Crystal; Space group; Theory; Remark; Result; measured
Mg3Mn3Se4Te2; P3m1; DFT-r2SCAN; not the ground state; "theoretical density 3.972 g/cm3; avg. NN distance rNN 2.588 Å; a 4.300 Å; c-axis length 21.11 Å; mean distance d_avg of the 4 nearest atoms from the Mn site 2.641 Å"; -
BaSrSn2Se6; Amm2; DFT-PBEsol; -; "theoretical density 5.973 g/cm3; avg. NN distance rNN 2.848 Å; a 10.76 Å; cell length b 4.122 Å; c-axis length 11.74 Å; mean distance d_avg of the 2 nearest atoms from the Se site 2.775 Å"; -
BiZnAsO; R-3m; DFT-PBEsol; -; "theoretical density 8.257 g/cm3; avg. NN distance rNN 2.387 Å; a 4.028 Å; c-axis length 31.36 Å; mean distance d_avg of the 4 nearest atoms from the Bi site 2.386 Å"; -
RbAuF6; R-3m; DFT-r2SCAN; -; "theoretical density 4.998 g/cm3; avg. NN distance rNN 2.041 Å; a 7.774 Å; c-axis length 7.551 Å"; -
CsLuSe2; P6_3/mmc; DFT-r2SCAN; -; "theoretical density 6.203 g/cm3; avg. NN distance rNN 3.024 Å; a 4.158 Å; c-axis length 16.66 Å; mean distance d_avg of the 3 nearest atoms from the Se site 2.842 Å"; -
MnS2; R-3m; r2SCAN+rVV10; -; "theoretical density 3.531 g/cm3; avg. NN distance rNN 2.337 Å; a 3.353 Å; c-axis length 17.25 Å; mean distance d_avg of the 6 nearest atoms from the Mn site 2.337 Å"; MnS2 (cubic, Pa-3): density = 3.463 g/cm³
CaTaGe; P4/nmm; DFT-r2SCAN; -; "theoretical density 7.407 g/cm3; avg. NN distance rNN 2.838 Å; a 4.057 Å; c-axis length 8.000 Å; mean distance d_avg of the 9 nearest atoms from the Ca site 3.227 Å"; -
Mg4ZnO5; I4/m; DFT-HSE06; -; "theoretical density 4.299 g/cm3; avg. NN distance rNN 2.093 Å; a 6.669 Å; c-axis length 4.214 Å; mean distance d_avg of the 6 nearest atoms from the Mg site 2.103 Å"; -
IrN2; Pnnm; DFT-PBEsol; -; "theoretical density 13.54 g/cm3; avg. NN distance rNN 1.606 Å; a 4.051 Å; cell length b 4.870 Å; c-axis length 2.739 Å; mean distance d_avg of the 6 nearest atoms from the Ir site 2.072 Å"; -
TiNbIn2; P4/mmm; DFT-r2SCAN; -; "theoretical density 8.052 g/cm3; avg. NN distance rNN 2.941 Å; a 4.159 Å; c-axis length 4.417 Å; mean distance d_avg of the 12 nearest atoms from the In site 3.002 Å"; -
Au4BC; P4/mmm; DFT-PBEsol; -; "theoretical density 15.32 g/cm3; avg. NN distance rNN 2.416 Å; a 3.959 Å; c-axis length 5.608 Å; mean distance d_avg of the 4 nearest atoms from the Au site 2.426 Å"; -
B6SbP5; P31m; DFT-r2SCAN; -; "theoretical density 3.757 g/cm3; avg. NN distance rNN 1.986 Å; a 5.667 Å; c-axis length 5.427 Å; mean bond length at the P site for 4-fold coordination 1.979 Å; mean bond length at the Sb site for 4-fold coordination 2.216 Å"; -
TiIn; Pmma; DFT-r2SCAN; -; "theoretical density 7.049 g/cm3; avg. NN distance rNN 2.902 Å; a 4.905 Å; cell length b 3.018 Å; c-axis length 5.178 Å; mean distance d_avg of the 12 nearest atoms from the In site 3.014 Å"; -
AlW3; P4/mmm; DFT-r2SCAN; -; "theoretical density 15.49 g/cm3; avg. NN distance rNN 2.724 Å; a 4.338 Å; c-axis length 3.296 Å; mean distance d_avg of the 8 nearest atoms from the Al site 2.724 Å"; -
MgScGa6; P4/mmm; DFT-r2SCAN; -; "theoretical density 5.854 g/cm3; avg. NN distance rNN 2.892 Å; a 5.813 Å; c-axis length 4.093 Å; mean distance d_avg of the 12 nearest atoms from the Sc site 2.910 Å"; -
TaPtCoAl; P4mm; DFT-PBEsol; -; "theoretical density 14.03 g/cm3; avg. NN distance rNN 2.531 Å; a 2.810 Å; c-axis length 6.926 Å; mean distance d_avg of the 14 nearest atoms from the Pt site 2.868 Å"; -